Crystal & Space group & Case & Method & Remark & Result \\
\hline
Al(CH₃)₃_ad → Al(CH₃)₂_ad + CH₃_ad on F-precovered RuAl(100) (Al-term., 14.9 F_ad/nm²) & - & 1.07 nm² surface supercell & harmonic transition-state theory on rev-vdW-DF2 & this method missed its lab check on clean surfaces' barriers; the surface itself rearranges; any barrier to entering the layer is left out & log10(sr) at 300 °C, with sr the reactive sticking coefficient without blocking by the layer -4.5 \\
amorphous In-Ga-Zn oxide (In:Ga:Zn = 2:1:3) & - & Zn atom (bonded to 4 O; 2.31 Å from the defect) at an O vacancy holding two H (charge +2; as one H on metal and a hydroxyl; the missing O was bonded to 4 In; nearest metals In at 2.2 Å, In at 2.2 Å, In at 2.5 Å, Zn at 3.0 Å and In at 3.1 Å) & LAK on r2SCAN geometries & such values missed their lab check; a learned potential made the glass; includes a lasting rearrangement of the glass & ⁶⁷Zn quadrupolar coupling constant C_Q 24.3 MHz \\
monoclinic HfO2 & P21/c & La on Hf's site next to a vacancy of O, in its lowest form at each charge & HSE06 hybrid DFT & not checked against measurements & relaxation volume ΔV_rel of the 0 charge state 7.9 Å3 \\
aqueous HfF₃-OHf(OH)₃ + HF + H₃O⁺ reaction (Hf–O cleavage, HfO₂ cluster model) & - & 3 additional explicit water molecules, 1 M pre-associated etchant, alternative to the lowest pathway found, incoming group binds to the metal first & LC-ωPBE-D3(BJ)/SMD//B3LYP-D4 & this method missed its lab check; a structure keeps a stray imaginary mode; the metal has fewer neighbors than in many solids, so may react far more easily than its film; the metal may hold too few waters; ωB97M-V's barriers on metals are below measured ones; forms with a further bridge, which can be much lower, were left out & Gibbs free energy barrier at 25 °C (largest rise from the reactants or any preceding minimum) 54.0 kJ mol⁻¹ \\
h-BN & P63/mmc & interstitial As & HSE06 hybrid DFT & a lower state may be missing; a further charge may be stable; this method missed its lab check & q_min (lowest stable charge state) -3 e \\
2H-aluminum nitride & - & Ca–H complex (Ca_Al–Hᵢ), charge +1, spin 1/2, about C1 symmetry, nucleus: N with 4 Al at 1.86 to 1.90 Å, 2.8 Å from the atom with the most spin & HSE06 hybrid DFT & - & a_iso(¹⁴N) 4.08 MHz; dipolar hyperfine coupling T of ¹⁴N (A∥ = A_iso + 2T) 3.35 MHz; CQ(¹⁴N) -0.10 MHz; ηQ 0.81; Voronoi spin population of the atom 0.058 electrons; Ns↑ − Ns↓ in the atom's PAW sphere 0.002 electrons \\
c-[C(O)CCH₂CHCHCHCHCH]* + O* → c-[C(O)CCH₂CHCHCCHCH]* + OH* on Rh(100) & - & - & RPBE//rev-vdW-DF2 & not checked against measurements & surface reaction energy ΔE, each adsorbate in its own cell -0.28 eV \\
Si₂Cl₆ adsorbed on Si-terminated Mo₃Si(110) with 8.9 × 10¹⁴ atoms/cm² of predeposited Si & - & 1.35 nm² surface supercell & RPBE//rev-vdW-DF2 & the same calculation in rev-vdW-DF2 missed its lab check on clean surfaces & binding energy to the surface (negative if bound) 0.42 eV \\
reaction Hf(NH3)Cp2Cl2* → Hf(HCl)(NH2)Cp2Cl* on Hf/N-terminated HfN(100) & - & - & optB88-vdW//rev-vdW-DF2 & this method puts whole depositions too far uphill; an adsorbate's ring lies on the surface, and has nearly left its metal & surface reaction energy ΔE, each adsorbate in its own cell -0.21 eV \\
amorphous mixed oxide of indium, gallium and zinc in the atomic proportions 2:3:1 & - & In atom (bonded to 6 O and 1 H; to 6 O without the defect; 1.97 Å from the defect) at interstitial H (charge -1; as H on metal; nearest metals In at 1.9 Å, In at 2.0 Å, Ga at 3.0 Å, Ga at 3.2 Å and In at 3.4 Å) & r2SCAN meta-GGA & not checked against measurements; a learned potential made the glass; the structure isn't a minimum in HSE06; usually not the lowest form at this charge; without the cell's charged background, about 0.2 eV higher per unit of positive charge; with the core hole its sign may differ & initial-state chemical shift of the In 1s binding energy from its mean in the defect-free film 0.09 eV; initial-state In 1s core-level binding energy shift relative to the same atom in the defect-free structure 0.11 eV \\
α-quartz SiO₂(0001) bearing 9.7 nm⁻² geminal silanols, OH-to-F exchanged at 9.7 nm⁻² & - & one impact of a neutral 25 eV Ar atom, straight down the normal, aimed 1.19 Å off the F atom sitting 1.3 Å above the top and 1.39 Å off the Si atom at the top, slab at 0 K & r2SCAN molecular dynamics & one trajectory, not a mean & final KE of the retained atoms (t = 310 fs) 6.54 eV; change in potential energy ΔU at the end of the trajectory, t = 310 fs 7.32 eV; dissipated energy E_diss from damping that mimics the surrounding solid (end of run, 310 fs) 7.87 eV \\
O vacancy near the monoclinic-ZrO₂(001)/amorphous-SiO₂ interface & - & interface 2, 2.6 Å deep in monoclinic ZrO₂, 4 bonds to Zr & HSE06 hybrid DFT & one site in one model; this method missed its lab check & ε(+2/+1) − E_VBM (monoclinic ZrO₂) 3.79 eV; (+2/+1) charge transition level below the CBM of monoclinic ZrO₂ 1.42 eV; Fermi level above the amorphous SiO₂ VBM at which charge states +2 and +1 have equal formation energy 4.41 eV; conduction band minimum of amorphous SiO₂ minus the (+2/+1) charge transition level 3.07 eV; ε(+1/0) − E_VBM (monoclinic ZrO₂) 3.96 eV; (+1/0) charge transition level below the CBM of monoclinic ZrO₂ 1.25 eV \\